w-InN
functional: HSE06
minimum principal value of the onsite force-constant tensor Φ_ii of the nitrogen atom: 13.9 eV/Å²
on-site force constant of N along the intermediate principal axis: 14.6 eV/Å²
on-site force constant of N along the stiffest direction: 14.6 eV/Å²

β-Si₃N₄ [P6₃/m], crystallographic site 6h of the N sublattice
functional: r2SCAN
minimum principal value of the onsite force-constant tensor Φ_ii of the nitrogen atom: 9.0 eV/Å²
on-site force constant of N along the intermediate principal axis: 35.3 eV/Å²
on-site force constant of N along the stiffest direction: 41.6 eV/Å²

monoclinic ZrO₂ [P2₁/c], substitutional N on the O site, 3-fold O site, q = -1
functional: HSE06
minimum principal value of the onsite force-constant tensor Φ_ii of the nitrogen atom: 4.9 eV/Å²
on-site force constant of N along the intermediate principal axis: 18.2 eV/Å²
on-site force constant of N along the stiffest direction: 33.4 eV/Å²

α-Al2O3 [R-3c], N on O's site, neutral, 1 unpaired electron
functional: HSE06
minimum principal value of the onsite force-constant tensor Φ_ii of the nitrogen atom: 10.7 eV/Å²
on-site force constant of N along the intermediate principal axis: 19.2 eV/Å²
on-site force constant of N along the stiffest direction: 25.6 eV/Å²

rock-salt MgO, N at an interstitial site, in the q = -1 charge state
functional: r2SCAN
remark: rough, as an atom is too loosely held to be harmonic
minimum principal value of the onsite force-constant tensor Φ_ii of the nitrogen atom: 14.1 eV/Å²
on-site force constant of N along the intermediate principal axis: 23.2 eV/Å²
on-site force constant of N along the stiffest direction: 38.2 eV/Å²

zinc-blende SiC, substitutional N on the C site, in the q = +1 charge state
functional: PBEsol
isotropic on-site force constant of N: 17.7 eV/Å²

cassiterite (SnO₂), substitutional N on the O site, neutral charge state with 1 unpaired electron
functional: PBEsol
minimum principal value of the onsite force-constant tensor Φ_ii of the nitrogen atom: 4.6 eV/Å²
on-site force constant of N along the intermediate principal axis: 15.3 eV/Å²
on-site force constant of N along the stiffest direction: 24.4 eV/Å²

zinc-blende GaAs [F-43m], interstitial N, charge -1
functional: PBEsol
remark: from a small supercell, whose images affect the defect strongly; rough, as it relaxed to another structure than r2SCAN's; that move may be an artifact of one k-point; rough, as its distortion may be an artifact of one k-point
minimum principal value of the onsite force-constant tensor Φ_ii of the nitrogen atom: 1.7 eV/Å²
on-site force constant of N along the intermediate principal axis: 18.1 eV/Å²
on-site force constant of N along the stiffest direction: 27.2 eV/Å²

zinc-blende Ge₀.₅Si₀.₅, substitutional N on the Ge site, host modeled as ordered, neutral charge state, 2S = 1, N in a relaxed off-center position
functional: PBEsol
remark: from a small supercell, whose images affect the defect strongly
minimum principal value of the onsite force-constant tensor Φ_ii of the nitrogen atom: 3.6 eV/Å²
on-site force constant of N along the intermediate principal axis: 16.9 eV/Å²
on-site force constant of N along the stiffest direction: 16.9 eV/Å²

zinc-blende AlAs, substitutional N on the As site, charge state q = 0
functional: PBEsol
isotropic on-site force constant of N: 11.0 eV/Å²

diamond (C), N at an interstitial site, in the q = +1 charge state
functional: r2SCAN
minimum principal value of the onsite force-constant tensor Φ_ii of the nitrogen atom: 10.1 eV/Å²
on-site force constant of N along the intermediate principal axis: 63.0 eV/Å²
on-site force constant of N along the stiffest direction: 110 eV/Å²